DFT results

In2Se3 (space group P-3m1) | HSE06 with spin-orbit coupling | band gap by HSE06 with spin-orbit coupling: 0.60 eV | inversion energy by HSE06 (negative if inverted): 1.13 eV
monoclinic As2 Sr1 (space group P2_1/m, monoclinic) | HSE06 with spin-orbit coupling | band gap by HSE06 with spin-orbit coupling: 0.00 eV | inversion energy by HSE06 (negative if inverted): -0.15 eV